DFT results

| compound | space group | system | functional | remark | result |
|---|---|---|---|---|---|
| hexagonal Hf<sub>2</sub>OSe | No. 194 | - | SCAN+rVV10 | - | electronic DOS in a window of about ±0.2 eV centered on the Fermi energy 0.253 states/eV per atom |
| Rb2LaScS4 | P-3m1 | on the lattice of Rb2YScS4 | SCAN+rVV10 | - | theoretical band gap 2.24 eV |
| monoclinic BiSbS<sub>2</sub>O<sub>6</sub>F<sub>2</sub> | No. 6 | - | SevenNet-0 (machine-learned potential) | doubtful: the cell and its end members may not have kept one structure | mixing energy relative to BiSO<sub>3</sub>F and SbSO<sub>3</sub>F in the P21/m structure 5.697 meV/atom |
| rhombohedral Sc<sub>2</sub>Te<sub>2</sub>S | No. 166 | - | r²SCAN+rVV10 | doubtful: it includes the strain energy of another functional's geometry | formation energy per atom -1.63 eV/atom |